We ran diffusion Monte Carlo on cohesion (with LDA's fixed nodes, against r2SCAN) on Na2Se2 (space group P63/mmc) and found that its DMC correction to E_coh is 0.06 eV/atom.
When SrCaSi (space group Pnma) is calculated with diffusion Monte Carlo on cohesion (with LDA's fixed nodes, against r2SCAN), the DMC correction to E_coh is -0.20 eV/atom.